[DFT (PBEsol)] Gd5Si3 [P63/mcm]: total magnetic moment per atom = 4.66 μB per atom